RuPd3Ni2 (P2/m) was studied in DFT-r2SCAN, where its Debye temperature (elastic) equals 384.1 K. The (100) surface plane of La3IrPt2 (C2/m) (13.7 Å film) was studied in DFT-r2SCAN, where its specific surface energy equals 1.0 J m⁻². Nb_i⁰ in SnZrNb2S8 (P2/m) (24-atom cell, from the pure elements) was studied in HSE06+D3(BJ) (remark: doubtful: it includes the strain energy of another functional's geometry), where its formation enthalpy equals -1.8 eV. CsVS2 (C2/c) was studied in r2SCAN+SOC, where its magnetic moment per atom equals 0.0 μ_B/atom. Within DFT-HSE06, the (100) surface plane of Au3Sn2Sb (C2/c) (10.2 Å film) (remark: doubtful: it includes the strain energy of another functional's geometry) is found to have a specific surface energy of 0.4 J m⁻². Within DFT-r2SCAN, a vanadium-for-hafnium substitution (next to 10 Hf and 2 Si) in Hf8Si (I4/mmm) (1 in 24) is found to have an a-axis length of 9.320 angstrom, a lattice parameter c of 4.272 angstrom, a doped-site bond distance d_avg, averaged over the 12 nearest neighbours of 3.026 angstrom and a relative change in volume per atom of -1.400 %. Within AM05, Sc_Rh in RhSn2 (I4/mcm) (1 in 8) is found to have a DOS near EF (about ±0.4 eV) of 0.450 states/eV per atom. Within SevenNet-0 (machine-learned potential), CaLaCo4P4 (P4/mmm) is found to have a bulk elastic modulus of 89 GPa.